Computed values

With HSE06, we obtain for trigonal Rb2LiRhBr6(11-20) surface (P-3m1) (thickness t = 10.9 Å) a mean nearest-neighbor separation of 2.687 Å, a slab thickness d between the centres of the outermost atoms of 10.84 Å and a minimum interatomic distance of 2.477 Å.